Calculated properties

At the r²SCAN level, Ge5Si2C in P3m1 (-1.5% uniaxial strain along [11-20]) (remark: without LO-TO splitting) shows a highest Γ-point phonon frequency of 743 cm⁻¹.